At the r2SCAN meta-GGA level, CuTcO4 (space group Cmcm, No. 63) shows a bulk modulus of 43 GPa.
At the r2SCAN meta-GGA level, ZnGa6Ge2S14 (space group C2, No. 5) shows a bulk modulus of 43 GPa.
According to r2SCAN meta-GGA, Mg3Pd4Si (space group P4/mmm, No. 123) has a bulk modulus of 114 GPa.
At the r2SCAN meta-GGA level, CoGaAl (space group Pnma, No. 62) shows a bulk modulus of 115 GPa.
According to r²SCAN+rVV10, COS (space group R3m, No. 160) has a bulk modulus of 8 GPa.
According to r2SCAN meta-GGA, KTiW3Si8N16 (space group Amm2) has a bulk modulus of 101 GPa.
According to r²SCAN+rVV10, SrPdSn2O6 (space group Cmmm) has a bulk modulus of 174 GPa.
According to r2SCAN meta-GGA, TaW3C4 (space group P-6m2, No. 187) has a bulk modulus of 376 GPa.
According to r²SCAN+rVV10, La4Rh2Au (space group I-42d, No. 122) has a bulk modulus of 61 GPa.
At the r2SCAN meta-GGA level, Cs2Ba4CuZn4Ge4Si25 (space group P1, No. 1) shows a bulk modulus of 71 GPa.
According to r2SCAN meta-GGA, Be2Ge2AsP3 (space group Pc, No. 7) has a bulk modulus of 86 GPa.
According to r2SCAN meta-GGA, HfNb2C2 (space group R-3m) has a bulk modulus of 236 GPa.
According to r2SCAN meta-GGA, LiBiO3 (space group Pccn, No. 56) has a bulk modulus of 99 GPa.
According to DFT (PBEsol), NaNd2Co2Si2 (space group I4/mmm, No. 139) has a bulk modulus of 38 GPa.
At the r2SCAN meta-GGA level, Hf15Ga5Sn4 (space group Cmcm, No. 63) shows a bulk modulus of 125 GPa.
According to r2SCAN meta-GGA, Sc3Ti2Ge3 (space group P63/mcm) has a bulk modulus of 100 GPa.
According to r2SCAN meta-GGA, Hf6Zr8N19 (space group C2/m, No. 12) has a bulk modulus of 195 GPa.
At the r2SCAN meta-GGA level, LaCoSi2 (space group Cmcm) shows a bulk modulus of 107 GPa.
According to r2SCAN meta-GGA, Ac2TeSe2 (space group I-42d, No. 122) has a bulk modulus of 47 GPa.
At the r2SCAN meta-GGA level, CuPdO2 (space group Pmmm, No. 47) shows a bulk modulus of 174 GPa.
At the r²SCAN+rVV10 level, GaSCl (space group R3m, No. 160) shows a bulk modulus of 30 GPa.
According to r2SCAN meta-GGA, Pd3As4P2 (space group Pca21) has a bulk modulus of 110 GPa.
According to r²SCAN+D4, Ta5SeS2 (space group P4mm, No. 99) has a bulk modulus of 77 GPa.
According to r2SCAN meta-GGA, Ba2TiO4 (space group P21/c, No. 14) has a bulk modulus of 70 GPa.
At the r²SCAN+rVV10 level, Ca2Sc2O5 (space group R-3m, No. 166) shows a bulk modulus of 107 GPa.
At the DFT (PBEsol) level, CoNiGa2Ge (space group P3m1) shows a bulk modulus of 142 GPa.
According to r2SCAN meta-GGA, Ga2AlN3 (space group Imm2, No. 44) has a bulk modulus of 201 GPa.
At the r2SCAN meta-GGA level, Fe6GaGe (space group Fm-3m, No. 225) shows a bulk modulus of 157 GPa.
At the r²SCAN+rVV10 level, Fr2HgO2 (space group I4/mmm, No. 139) shows a bulk modulus of 27 GPa.
According to r2SCAN meta-GGA, BaZr2CAs2 (space group P4/mmm, No. 123) has a bulk modulus of 70 GPa.
According to r²SCAN+rVV10, BeAl2O4 (space group Pnma) has a bulk modulus of 239 GPa. In experiments on it, the bulk modulus is 242 GPa (olivine, single crystal, 300 K, isothermal, K' fixed at 4, natural sample, high-pressure X-ray diffraction).
At the r2SCAN meta-GGA level, Ca3LaFe8As8 (space group P4/mmm, No. 123) shows a bulk modulus of 68 GPa.